Compound; Space group; System; Method; Remark; Result; lab value
α-quartz SiO2; P3221; aluminum at the silicon position complexed with interstitial lithium, charge -1, spin 1/2, about C1 symmetry, nucleus: Si with 4 O at 1.63 to 1.70 Å and 1 Li at 2.62 Å, 2.65 Å from the atom with the most spin; DFT-HSE06; this charge is never the stable one; "net spin on the atom (in its Voronoi cell) 0.188 electrons; net s spin on the atom (in its PAW sphere) 0.011 electrons; net p spin on the atom (in its PAW sphere) 0.028 electrons; net d spin on the atom (in its PAW sphere) 0.020 electrons"; -
amorphous In-Ga oxide (In:Ga = 2:1); -; "O atom (bonded to 3 In and 1 Ga; 2.70 Å from the defect) at interstitial H (charge +1; as a hydroxyl; nearest metals In at 2.5 Å, In at 2.5 Å, In at 2.6 Å, In at 2.9 Å and Ga at 3.0 Å)"; LAK on r2SCAN geometries; "such values missed their lab check; a learned potential made the glass; the sign means little, as η is near 1"; quadrupole coupling C_Q of ¹⁷O -2.28 MHz; -
fluorite CaF2; -; lanthanum at the calcium position complexed with the calcium vacancy, charge -1, atom: Ca with 8 F at 2.25 to 2.41 Å, 3.8 Å from the defect; PBEsol ΔSCF on r2SCAN geometries; such values missed their lab check, which had only other elements; core-level Ca 2p binding-energy shift (relative to the perfect crystal) -0.65 eV; -
La2O3(0001) (hexagonal phase, clean surface); -; C atom (bonded to 2 H, C and S) of intact adsorbed EtSH, adsorbate coverage of 0.83 per nm²; r2SCAN ΔSCF on r2SCAN+rVV10 geometries; "not checked against measurements; at best metastable, as a reacted form is lower; a little less sure, as it converged slowly"; "core-level C 1s binding-energy shift (relative to C bonded to 2 H, C and S in gaseous EtSH) -0.90 eV; final-state (screening) part of the C 1s shift (relative to C bonded to 2 H, C and S in gaseous EtSH) -1.24 eV"; -
hydrolytic cleavage by H3O⁺(aq) of the Si–O bond in Si(NH2)(OH)2-OSiH3 (a molecular model of SiO_xN_y); -; 3 additional explicit water molecules, 1 M etchant, associative mechanism; DLPNO-CCSD(T)/CBS//B3LYP-D4 plus ωB97M-V/SMD solvation; this method missed its lab check; Gibbs energy of the third transition state relative to the separated reactants (H transfer, 25 °C) 13.4 kJ/mol; -
m-ZrO2; -; niobium at the zirconium position complexed with yttrium at the zirconium position, ground-state configuration in each charge state; HSEsol; not checked against measurements; "lowest principal value of the elastic dipole (positive if it expands the crystal) (charge 0) 0.3 eV; middle principal value of the elastic dipole (positive if it expands the crystal) (charge 0) 2.2 eV; highest principal value of the elastic dipole (positive if it expands the crystal) (charge 0) 4.9 eV"; -
Cl2 adsorbed on single-layer WSe2 without a substrate; -; molecularly adsorbed at 0.66 per nm²; HSE06-D3//r2SCAN+rVV10; not checked against measurements; adsorption energy (negative if bound) -0.34 eV; -
monoclinic HfO2; P21/c; silicon at the hafnium position complexed with tantalum at the hafnium position, charge 0, spin 1/2, about C1 symmetry, nucleus: Si with 3 O at 1.67 to 1.70 Å, part of the defect and with the most spin; r2SCAN on HSE06 geometries; -; net spin on the atom (in its Voronoi cell) 0.603 electrons; -
NbB2; P6/mmm; vacancy-mediated antimony diffusion, substituting for Nb, as a complex with a vacant Nb site; DFT-r2SCAN; "not checked against measurements; the ideal crystal is unstable in this method"; solute-vacancy binding energy (positive if they attract) 0.54 eV; -
OH/H-terminated Si0.5Ge0.5(100), OH on dimer Si and H on dimer Ge, on alternate sides of the row; -; recoil ejection of Si(OH) from the surface, Si(OH) kicked collectively along the outward normal, 2 Si–Si + 1 Si–Ge bonds to the surface, Si depth 2.18 Å below the top atom, cell area 1.22 nm², 0 K; DFT-r2SCAN; Bader's method divides the host's own bonds unreliably; "Bader charge of the kicked Si (before the kick) 0.92 e; mean Bader charge of the Ge bonded to it (before the kick) 0.08 e; mean Bader charge of the Si bonded to it (before the kick) 0.20 e"; -
splitting of surface-bound PF3 into surface-bound PF2 and one fluorine adatom on the molybdenum/silicon-terminated (110) face of tetragonal MoSi2; -; -; optB88-vdW//rev-vdW-DF2; the same calculation in rev-vdW-DF2 missed its lab check; "activation barrier from the adsorbed reactant 0.76 eV; energy of the transition state relative to the gas-phase reactant -0.97 eV"; -
initial complex formed between RuOF4 and HCOOH in the gas phase before protolytic cleavage to RuO(HCOO)F3 and HF; -; spin singlet; ωB97X-D3(BJ); -; "H-F distance (bond that the reaction forms) 1.52 Å; H-F Mayer bond order (bond that the reaction forms) 0.16"; -
adsorbate-free Au(111) surface; -; ordered monolayer of the phosphonic acid C6H6F9O3P (R-PO(OH)2 → RPO3H* + ½ H2, R = 1H,1H,2H,2H-perfluorohexyl), coverage 2.75 molecules nm⁻², 1 per surface cell; rev-vdW-DF2; "this kind of calculation missed its lab check; such tilts were far too large; without the herringbone reconstruction"; tilt of the tails from the surface normal 55 degrees; -
Fe at the Σ3 (112)[1-10] symmetric tilt grain boundary in fcc Cu; -; one solute atom per 0.63 nm²; DFT-PBEsol; the same calculation in r2SCAN missed its lab check; segregation energy from a substitutional site in bulk Cu (negative if bound) (most stable site) 0.01 eV; -
AlN; -; boron at the aluminum position complexed with interstitial hydrogen, total spin moment of 0 μB in the +1 charge state and 1 μB in the 0 charge state; HISS; "one charge is never the lowest (negative U); such values missed their lab check"; "vertical emission energy if radiative (electron capture at charge +1) 0.77 eV; vertical photoionization energy (electron release from charge 0) 3.10 eV; vertical emission energy if radiative (hole capture at charge 0) 3.52 eV; vertical photoionization energy (hole release from charge +1) 5.85 eV"; -
a 5-atom Mn cluster on monolayer 1T-PtSe2; -; lowest flat-lying form; r2SCAN+rVV10; "a lower structure may have been missed; the flat form isn't level"; "shortest Mn-Mn distance within the cluster 2.67 Å; shortest distance to a surface Se atom 2.48 Å; net Bader charge on the cluster 2.72 e; net Hirshfeld spin moment on the cluster 4.3 μB; adhesion energy against the free cluster frozen in this shape (positive if bound) 6.24 eV"; -
zinc blende ZnS; F-43m; nickel at the zinc position; DD-RSH-CAM; "less sure for a partly filled d or f shell; this method missed its lab check"; "transition level above valence band (0/-1) 3.89 eV; transition level below conduction band (0/-1) 0.20 eV"; ZnS (phase not stated): defect level above the valence band 2.48 eV (for Ni, single acceptor (0/-))
the third transition state in the aqueous cleavage of the Si-Ge bond of SiH(GeH3)(OH)-GeH3 (a cluster model of SiGe) by HF2⁻ with NH4⁺; -; "3 further explicit waters, etchant at 1 mol/L, its parts already together, associative path; at this point: 3 H transfers"; ωB97M-V/SMD//B3LYP-D4; -; "intrinsic atomic orbital charge on the central Si 1.30 e; intrinsic atomic orbital charge on the leaving Ge -0.14 e"; -
gas-phase formation of Hf(C2H5)(CH3O)3 and Zn(C2H5)(CH3O) from Hf(CH3O)4 and Zn(C2H5)2 via ligand exchange; -; -; collision-limit rate theory on PBE0-D3(BJ)//ωB97X-D3(BJ); "not checked against measurements; no saddle was found, and the real rate may be far lower"; "log10 of an upper bound on the rate constant in cm³ molecule⁻¹ s⁻¹ (100 °C, high-pressure limit) -22.9; log10 of an upper bound on the rate constant in cm³ molecule⁻¹ s⁻¹ (200 °C, high-pressure limit) -19.7; log10 of an upper bound on the rate constant in cm³ molecule⁻¹ s⁻¹ (300 °C, high-pressure limit) -17.6; log10 of an upper bound on the rate constant in cm³ molecule⁻¹ s⁻¹ (400 °C, high-pressure limit) -16.1"; -
GaN; -; boron at the gallium position complexed with iron at the gallium position, charge +1, spin 3, about C1 symmetry, nucleus: Ga with 4 N at 1.93 to 1.95 Å, 5.5 Å from the atom with the most spin; PBEsol on HSE06 geometries; "a state with opposed spins is lower; not HSE06's ground state"; "quadrupole coupling eQVzz/h of ⁶⁹Ga 11.2 MHz; net spin on the atom (in its Voronoi cell) -0.001 electrons"; -
bare molybdenum (110) substrate; -; "band of the torsion of CH3 bonded to three Mo (mixed with the rock of CH3 bonded to three Mo; one mode per cell) at the reacting site after the step AlMe3 → AlMe2* + Me*, cell covering 1.1 square nanometres"; rev-vdW-DF2; "not checked against measurements; the product may have lower forms"; infrared intensity (per cell, field normal to the surface) 0.0 km/mol; -
SiH3N(CH3)2 on the Ni/Si-terminated (111) surface of NiSi at an initial N(CH3)2 coverage of 3.5 nm⁻²; -; 1.16 nm² of surface per periodic cell; optB88-vdW//rev-vdW-DF2; "the same calculation in rev-vdW-DF2 missed its lab check on clean surfaces; an adsorbed state may be short-lived; it may split as it lands; it binds differently on the clean surface"; change in adsorption energy from the clean surface (positive if weaker) 0.71 eV; -
O interstitial near the amorphous Al2O3/amorphous SiO2 interface; -; depth 3.4 Å in amorphous Al2O3 measured from interface 1, bonds to 1 O and 1 Si in the +1 charge state and to 2 Si in the -2 state; DFT-HSE06; "one site in one model; includes a wider rearrangement of the stack; the defect moves or rebonds away from this site; not converged with the cell's size; an unsure charge correction; its depth differs with its charge; this method missed its lab check"; effective correlation energy U (charge -1) -2.70 eV; -
Si3Ge (P-4m2) with Mn on 2.08% of the Si sites (7.5×10²⁰ cm⁻³); -; ordered alloy, periodic array of neutral dopants, site beside 2 Si and 2 Ge, at the undoped r2SCAN lattice, site symmetry mm2, no spin-orbit coupling; DFT-r2SCAN; "not checked against measurements; another form is close in energy, and other methods may prefer it; its carriers are neither clearly free nor bound"; energy of the conduction valley at 0.33 of the way from Γ to Z relative to the band edge (undoped host) 0.189 eV; -
an NbOI2-type monolayer of NbOClBr (Cl above, Br below); -; relaxed from a polar start; DFT-PBEsol; not checked against measurements; effective charge of a metal atom over its polar displacement 10.2 e; -
BAs (F-43m) at 6.25% Cd occupancy of the B site (2.3×10²¹ Cd atoms per cm³); -; without spin-orbit coupling, periodic arrangement of neutral dopant atoms, undoped bulk r2SCAN cell dimensions; TASK on r2SCAN geometries; the same calculation in HSE06 missed its lab check; "calculated change in the band gap (undoped host with as many holes in jellium) 0.039 eV; optical effective mass (undoped host with as many holes in jellium) 0.343 m_e; unscreened plasma energy (undoped host with as many holes in jellium) 3.03 eV"; -
gas-phase ion-pair formation e⁻ + Cu(acac)(PMe3) → Cu(acac)⁻ + PMe3⁺ + e⁻; -; acac: acetylacetonato; r2SCAN-D4//ωB97X-D3(BJ); not checked against measurements; thermochemical threshold energy at 0 K 9.11 eV; -
chlorine-passivated Si(111) surface with one Cl per outermost Si atom; -; "F atom (bonded to Si of the surface; F-surface Si 1.60 Å) of reacted F2 (split into 2 × F (on Si)), adsorbate coverage of 0.87 per nm²"; HSE06 ΔSCF on r2SCAN+rVV10 geometries; "not checked against measurements; other products may be lower"; core-level F 1s binding-energy shift (relative to F bonded to F in gaseous F2) -6.35 eV; -
thermally activated ALD of TiSi on the (210) plane of TiSi terminated by silicon (cell edges a > c > b), dosing TiCl4 and then SiH3CH3; -; doses: 10 Pa for 2 s then 100 Pa for 10 s, with 5 s purges; a mean-field microkinetic model on rev-vdW-DF2 (worse than guessing on published processes); "this model missed its lab check; saturation is unsure, as dense layers rebuild the surface; no growth of TiSi, with solid C favoured; that may be false, as this functional puts deposition too far uphill"; "net Si growth per cycle (100 °C) 0.00 atoms/nm²; net Ti growth per cycle (100 °C) 0.00 atoms/nm²; net Si growth per cycle (200 °C) 0.00 atoms/nm²; net Ti growth per cycle (200 °C) 0.00 atoms/nm²; net Si growth per cycle (300 °C) 0.00 atoms/nm²; net Ti growth per cycle (300 °C) 0.00 atoms/nm²"; -
SiMe3Cl adsorbed on GaAs(100)-(2×2), ending in As dimers with one H each; -; molecularly adsorbed at 0.78 per nm²; r2SCAN+rVV10; not checked against measurements; adsorption energy (negative if bound) -0.44 eV; -
amorphous In-Ga-O with In:Ga = 1:1; -; "O atom (bonded to 2 In and 1 Ga; 2.82 Å from the defect) at an O vacancy with one H 2.1 Å away (charge -1; as H on metal; the missing O was bonded to 3 Ga; the metals nearest to the vacant site are Ga at 1.7 Å, In at 1.7 Å, Ga at 2.7 Å, Ga at 3.3 Å and Ga at 3.4 Å)"; DFT-r2SCAN; "such values missed their lab check; a learned potential made the glass; metals trap two of the electrons, and in HSE06 such forms are almost never as stable as charge +1; includes a lasting rearrangement of the glass"; "quadrupole coupling C_Q of ¹⁷O 6.28 MHz; field-gradient asymmetry η 0.21"; -
gas-phase ligand exchange Cu(iPr-amd) + SiH(CH3)3 → CuH + Si(CH3)3(N(C(CH3)(NCH(CH3)2))(CH(CH3)2)); -; iPr-amd: N,N'-diisopropylacetamidinate; ωB97M-V//ωB97X-D3(BJ); "not checked against measurements; the saddle lies below the separated products"; activation enthalpy at 298 K (from separated reactants, singlet path) 7.6 kJ/mol; -